First-principles data

compound; method; remark; reaction energy E_rxn, non-interacting separate adsorbates [eV]
reaction Ru(C2H4)Cp(CO)2* → RuCp(CO)2* + C2H4* on Ru(10-11); r2SCAN+rVV10//rev-vdW-DF2; "this method puts whole depositions too far uphill; a ligand is bound by another atom than usual"; -0.15